Compound & Space group & Theory & Result \\
\hline
Cl$_{8}$FrV$_{2}$ & C2/m, no. 12 & r2SCAN+U+rVV10 & net spin moment 0.27 μB per atom \\
Cl$_{8}$Li$_{2}$PbPd & P$\bar{1}$, no. 2 & r2SCAN+rVV10 & formation energy -1.27 eV/atom \\